Computed values

Al2 Mn2 Si1 (space group P-3m1, trigonal) | DFT-r2SCAN | bulk modulus B0 117 GPa
C1 Ge1 Si1 (space group Ima2, orthorhombic) | DFT-HSE06 | ΔHf 0.62 eV atom⁻¹
Al5 Ir1 Pt4 (space group P4/mmm, tetragonal) | DFT-HSE06 (remark: without LO-TO splitting) | highest phonon wavenumber at q = 0 (without LO–TO splitting) 394 cm^-1
ZrTi2Si2 (space group P4/mbm), -1% uniaxial strain along [001] | DFT-r2SCAN | ⟨ε⊥⟩ 0.245 %
Br4 I2 Sn3 (space group P-3m1, trigonal), +1% biaxial strain in the (0001) plane | ωB97X | computed bandgap energy 6.51 eV
Ag2 Br6 Ru1 (space group R-3, rhombohedral) | r2SCAN+rVV10 | max. atomic spin moment ms 1.162 μ_B
Mg1 Mn3 Ni3 Y5 (space group Imm2, orthorhombic), on the lattice of MgSc5Mn3Ni3 | DFT-PBEsol | avg. NN distance rNN 2.659 Å | avg. NN distance at the Y site (14 neighbors) 2.916 Å
Zr2N2O (space group I4/mmm), +3% biaxial strain in the (100) plane | GLLB-SC (remark: doubtful) | electron effective mass 0.48 m0